{"formula": "an isolated pair of neutral Y and Xe atoms", "case": "lowest electronic state found, head-on collision, by centre-of-mass energy", "xc": "scalar-relativistic MP2", "remark": "not checked against measurements", "minimum internuclear distance at a collision energy of 1 eV [Å]": 2.688, "minimum internuclear distance at a collision energy of 3 eV [Å]": 2.349, "minimum internuclear distance at a collision energy of 30 eV [Å]": 1.646, "minimum internuclear distance at a collision energy of 100 eV [Å]": 1.287, "minimum internuclear distance at a collision energy of 300 eV [Å]": 0.977, "minimum internuclear distance at a collision energy of 1000 eV [Å]": 0.707}
{"formula": "isolated neutral F–Kr atom pair", "case": "lowest-energy state found, zero impact parameter, as a function of c.m. collision energy", "xc": "scalar-relativistic Hartree-Fock", "remark": "not checked against measurements", "minimum internuclear distance at a collision energy of 1000 eV [Å]": 0.4359, "minimum internuclear distance at a collision energy of 3000 eV [Å]": 0.2843}
{"formula": "an isolated pair of neutral Te and Lu atoms", "case": "lowest electronic state found, head-on collision, by centre-of-mass energy", "xc": "scalar-relativistic PBE0", "remark": "not checked against measurements", "minimum internuclear distance at a collision energy of 1 eV [Å]": 2.027, "minimum internuclear distance at a collision energy of 3 eV [Å]": 1.953, "minimum internuclear distance at a collision energy of 10 eV [Å]": 1.789, "minimum internuclear distance at a collision energy of 30 eV [Å]": 1.552, "minimum internuclear distance at a collision energy of 100 eV [Å]": 1.251, "minimum internuclear distance at a collision energy of 300 eV [Å]": 0.987}
{"formula": "isolated neutral Be–Te atom pair", "case": "lowest-energy state found, zero impact parameter, as a function of c.m. collision energy", "xc": "scalar-relativistic CCSD(T)", "remark": "not checked against measurements", "minimum internuclear distance at a collision energy of 1000 eV [Å]": 0.3747, "minimum internuclear distance at a collision energy of 3000 eV [Å]": 0.2334}
{"formula": "an isolated pair of neutral I and Os atoms", "case": "lowest electronic state found, head-on collision, by centre-of-mass energy", "xc": "scalar-relativistic LDA", "remark": "not checked against measurements; lacks spin-orbit coupling, which matters here", "minimum internuclear distance at a collision energy of 1 eV [Å]": 1.915, "minimum internuclear distance at a collision energy of 3 eV [Å]": 1.854, "minimum internuclear distance at a collision energy of 10 eV [Å]": 1.714, "minimum internuclear distance at a collision energy of 30 eV [Å]": 1.520, "minimum internuclear distance at a collision energy of 100 eV [Å]": 1.261}
{"formula": "isolated neutral Sb–Bi atom pair", "case": "lowest-energy state found, zero impact parameter, as a function of c.m. collision energy", "xc": "scalar-relativistic LDA", "remark": "not checked against measurements", "minimum internuclear distance at a collision energy of 300 eV [Å]": 1.046, "minimum internuclear distance at a collision energy of 1000 eV [Å]": 0.785, "minimum internuclear distance at a collision energy of 3000 eV [Å]": 0.576}
{"formula": "isolated neutral K–Re atom pair", "case": "lowest-energy state found, zero impact parameter, as a function of c.m. collision energy", "xc": "scalar-relativistic r2SCAN", "remark": "not checked against measurements; lacks spin-orbit coupling, which matters here", "minimum internuclear distance at a collision energy of 1 eV [Å]": 2.252, "minimum internuclear distance at a collision energy of 3 eV [Å]": 1.974, "minimum internuclear distance at a collision energy of 10 eV [Å]": 1.633, "minimum internuclear distance at a collision energy of 30 eV [Å]": 1.369, "minimum internuclear distance at a collision energy of 100 eV [Å]": 1.079}
{"formula": "an isolated pair of neutral Ga and Tl atoms", "case": "lowest electronic state found, head-on collision, by centre-of-mass energy", "xc": "scalar-relativistic Hartree-Fock", "remark": "not checked against measurements; lacks spin-orbit coupling, which matters here", "minimum internuclear distance at a collision energy of 1 eV [Å]": 2.185, "minimum internuclear distance at a collision energy of 3 eV [Å]": 1.980, "minimum internuclear distance at a collision energy of 10 eV [Å]": 1.707, "minimum internuclear distance at a collision energy of 30 eV [Å]": 1.444, "minimum internuclear distance at a collision energy of 100 eV [Å]": 1.167}
{"formula": "isolated neutral Si–Cr atom pair", "case": "lowest-energy state found, zero impact parameter, as a function of c.m. collision energy", "xc": "scalar-relativistic Hartree-Fock", "remark": "not checked against measurements", "minimum internuclear distance at a collision energy of 1000 eV [Å]": 0.4439, "minimum internuclear distance at a collision energy of 3000 eV [Å]": 0.2917}
{"formula": "isolated neutral Mo–Pt atom pair", "case": "lowest-energy state found, zero impact parameter, as a function of c.m. collision energy", "xc": "scalar-relativistic LDA", "remark": "not checked against measurements", "minimum internuclear distance at a collision energy of 300 eV [Å]": 0.956, "minimum internuclear distance at a collision energy of 1000 eV [Å]": 0.726, "minimum internuclear distance at a collision energy of 3000 eV [Å]": 0.532}
{"formula": "an isolated pair of neutral Co and Mo atoms", "case": "lowest electronic state found, head-on collision, by centre-of-mass energy", "xc": "scalar-relativistic MP2", "remark": "not checked against measurements", "minimum internuclear distance at a collision energy of 100 eV [Å]": 0.997, "minimum internuclear distance at a collision energy of 300 eV [Å]": 0.797, "minimum internuclear distance at a collision energy of 1000 eV [Å]": 0.599, "minimum internuclear distance at a collision energy of 3000 eV [Å]": 0.4201}
{"formula": "isolated neutral Pd–Os atom pair", "case": "lowest-energy state found, zero impact parameter, as a function of c.m. collision energy", "xc": "scalar-relativistic PBE0", "remark": "not checked against measurements", "minimum internuclear distance at a collision energy of 300 eV [Å]": 0.961, "minimum internuclear distance at a collision energy of 1000 eV [Å]": 0.732, "minimum internuclear distance at a collision energy of 3000 eV [Å]": 0.539}
{"formula": "isolated neutral Mg–Ar atom pair", "case": "lowest-energy state found, zero impact parameter, as a function of c.m. collision energy", "xc": "scalar-relativistic LDA", "remark": "not checked against measurements", "minimum internuclear distance at a collision energy of 1000 eV [Å]": 0.408, "minimum internuclear distance at a collision energy of 3000 eV [Å]": 0.2463}
{"formula": "isolated neutral Ne–Ba atom pair", "case": "lowest-energy state found, zero impact parameter, as a function of c.m. collision energy", "xc": "scalar-relativistic ωB97M-V", "remark": "not checked against measurements; the basis may hold a barely bound electron too tightly", "minimum internuclear distance at a collision energy of 3000 eV [Å]": 0.340}
{"formula": "an isolated pair of neutral Al and Si atoms", "case": "lowest electronic state found, head-on collision, by centre-of-mass energy", "xc": "scalar-relativistic LDA", "remark": "not checked against measurements", "minimum internuclear distance at a collision energy of 1 eV [Å]": 1.704, "minimum internuclear distance at a collision energy of 3 eV [Å]": 1.609, "minimum internuclear distance at a collision energy of 10 eV [Å]": 1.409, "minimum internuclear distance at a collision energy of 30 eV [Å]": 1.129, "minimum internuclear distance at a collision energy of 100 eV [Å]": 0.817, "minimum internuclear distance at a collision energy of 300 eV [Å]": 0.597}
{"formula": "isolated neutral Cu–Re atom pair", "case": "lowest-energy state found, zero impact parameter, as a function of c.m. collision energy", "xc": "scalar-relativistic ωB97M-V", "remark": "not checked against measurements", "minimum internuclear distance at a collision energy of 300 eV [Å]": 0.863, "minimum internuclear distance at a collision energy of 1000 eV [Å]": 0.652, "minimum internuclear distance at a collision energy of 3000 eV [Å]": 0.4779}
{"formula": "free pair of neutral fluorine atoms", "case": "lowest-energy state found, zero impact parameter, as a function of c.m. collision energy", "xc": "scalar-relativistic ωB97M-V", "remark": "not checked against measurements", "minimum internuclear distance at a collision energy of 1000 eV [Å]": 0.2804, "minimum internuclear distance at a collision energy of 3000 eV [Å]": 0.1562}
{"formula": "isolated neutral Ge–In atom pair", "case": "lowest-energy state found, zero impact parameter, as a function of c.m. collision energy", "xc": "scalar-relativistic r2SCAN", "remark": "not checked against measurements", "minimum internuclear distance at a collision energy of 1000 eV [Å]": 0.641}
{"formula": "isolated neutral Br–Sn atom pair", "case": "lowest-energy state found, zero impact parameter, as a function of c.m. collision energy", "xc": "scalar-relativistic ωB97M-V", "remark": "not checked against measurements", "minimum internuclear distance at a collision energy of 1 eV [Å]": 1.919, "minimum internuclear distance at a collision energy of 3 eV [Å]": 1.845, "minimum internuclear distance at a collision energy of 10 eV [Å]": 1.680, "minimum internuclear distance at a collision energy of 30 eV [Å]": 1.457, "minimum internuclear distance at a collision energy of 100 eV [Å]": 1.166, "minimum internuclear distance at a collision energy of 300 eV [Å]": 0.918}
{"formula": "isolated neutral Ni–Nb atom pair", "case": "lowest-energy state found, zero impact parameter, as a function of c.m. collision energy", "xc": "scalar-relativistic LDA", "remark": "not checked against measurements", "minimum internuclear distance at a collision energy of 1000 eV [Å]": 0.600, "minimum internuclear distance at a collision energy of 3000 eV [Å]": 0.4208}
{"formula": "isolated neutral Mn–Ge atom pair", "case": "lowest-energy state found, zero impact parameter, as a function of c.m. collision energy", "xc": "scalar-relativistic LDA", "remark": "not checked against measurements", "minimum internuclear distance at a collision energy of 1000 eV [Å]": 0.537, "minimum internuclear distance at a collision energy of 3000 eV [Å]": 0.3805}
{"formula": "isolated neutral B–La atom pair", "case": "lowest-energy state found, zero impact parameter, as a function of c.m. collision energy", "xc": "scalar-relativistic CCSD(T)", "remark": "not checked against measurements", "minimum internuclear distance at a collision energy of 1000 eV [Å]": 0.4147, "minimum internuclear distance at a collision energy of 3000 eV [Å]": 0.2612}
{"formula": "an isolated pair of neutral O and Ti atoms", "case": "lowest electronic state found, head-on collision, by centre-of-mass energy", "xc": "scalar-relativistic r2SCAN", "remark": "not checked against measurements", "minimum internuclear distance at a collision energy of 300 eV [Å]": 0.556, "minimum internuclear distance at a collision energy of 1000 eV [Å]": 0.362, "minimum internuclear distance at a collision energy of 3000 eV [Å]": 0.2231}
{"formula": "an isolated pair of neutral S and Hf atoms", "case": "lowest electronic state found, head-on collision, by centre-of-mass energy", "xc": "scalar-relativistic LDA", "remark": "not checked against measurements; lacks spin-orbit coupling, which matters here", "minimum internuclear distance at a collision energy of 1 eV [Å]": 1.614, "minimum internuclear distance at a collision energy of 3 eV [Å]": 1.573, "minimum internuclear distance at a collision energy of 10 eV [Å]": 1.468, "minimum internuclear distance at a collision energy of 30 eV [Å]": 1.296, "minimum internuclear distance at a collision energy of 100 eV [Å]": 1.038, "minimum internuclear distance at a collision energy of 300 eV [Å]": 0.806}
{"formula": "isolated neutral Ne–Fe atom pair", "case": "lowest-energy state found, zero impact parameter, as a function of c.m. collision energy", "xc": "scalar-relativistic r2SCAN", "remark": "not checked against measurements", "minimum internuclear distance at a collision energy of 1000 eV [Å]": 0.404, "minimum internuclear distance at a collision energy of 3000 eV [Å]": 0.2576}
{"formula": "an isolated pair of neutral In and Ba atoms", "case": "lowest electronic state found, head-on collision, by centre-of-mass energy", "xc": "scalar-relativistic LDA", "remark": "not checked against measurements", "minimum internuclear distance at a collision energy of 1 eV [Å]": 2.388, "minimum internuclear distance at a collision energy of 3 eV [Å]": 2.199, "minimum internuclear distance at a collision energy of 10 eV [Å]": 1.902, "minimum internuclear distance at a collision energy of 30 eV [Å]": 1.600, "minimum internuclear distance at a collision energy of 100 eV [Å]": 1.267, "minimum internuclear distance at a collision energy of 300 eV [Å]": 0.999}
{"formula": "isolated neutral Cr–In atom pair", "case": "lowest-energy state found, zero impact parameter, as a function of c.m. collision energy", "xc": "scalar-relativistic LDA", "remark": "not checked against measurements", "minimum internuclear distance at a collision energy of 1000 eV [Å]": 0.606, "minimum internuclear distance at a collision energy of 3000 eV [Å]": 0.4264}
{"formula": "isolated neutral Re–Pt atom pair", "case": "lowest-energy state found, zero impact parameter, as a function of c.m. collision energy", "xc": "scalar-relativistic MP2", "remark": "not checked against measurements; lacks spin-orbit coupling, which matters here", "minimum internuclear distance at a collision energy of 1 eV [Å]": 1.836, "minimum internuclear distance at a collision energy of 3 eV [Å]": 1.775, "minimum internuclear distance at a collision energy of 10 eV [Å]": 1.637, "minimum internuclear distance at a collision energy of 30 eV [Å]": 1.459, "minimum internuclear distance at a collision energy of 100 eV [Å]": 1.227, "minimum internuclear distance at a collision energy of 300 eV [Å]": 1.004}
{"formula": "free pair of neutral zinc atoms", "case": "lowest-energy state found, zero impact parameter, as a function of c.m. collision energy", "xc": "scalar-relativistic MP2", "remark": "not checked against measurements", "minimum internuclear distance at a collision energy of 1 eV [Å]": 2.119, "minimum internuclear distance at a collision energy of 3 eV [Å]": 1.834, "minimum internuclear distance at a collision energy of 10 eV [Å]": 1.528, "minimum internuclear distance at a collision energy of 30 eV [Å]": 1.263, "minimum internuclear distance at a collision energy of 100 eV [Å]": 1.005, "minimum internuclear distance at a collision energy of 300 eV [Å]": 0.781}
{"formula": "isolated neutral Co–I atom pair", "case": "lowest-energy state found, zero impact parameter, as a function of c.m. collision energy", "xc": "scalar-relativistic Hartree-Fock", "remark": "not checked against measurements", "minimum internuclear distance at a collision energy of 1000 eV [Å]": 0.625, "minimum internuclear distance at a collision energy of 3000 eV [Å]": 0.450}
{"formula": "isolated neutral P–Ru atom pair", "case": "lowest-energy state found, zero impact parameter, as a function of c.m. collision energy", "xc": "scalar-relativistic Hartree-Fock", "remark": "not checked against measurements", "minimum internuclear distance at a collision energy of 1000 eV [Å]": 0.535, "minimum internuclear distance at a collision energy of 3000 eV [Å]": 0.3646}
{"formula": "isolated neutral Br–Tl atom pair", "case": "lowest-energy state found, zero impact parameter, as a function of c.m. collision energy", "xc": "scalar-relativistic ωB97M-V", "remark": "not checked against measurements; lacks spin-orbit coupling, which matters here", "minimum internuclear distance at a collision energy of 1 eV [Å]": 1.946, "minimum internuclear distance at a collision energy of 3 eV [Å]": 1.870, "minimum internuclear distance at a collision energy of 10 eV [Å]": 1.705, "minimum internuclear distance at a collision energy of 30 eV [Å]": 1.482, "minimum internuclear distance at a collision energy of 100 eV [Å]": 1.202}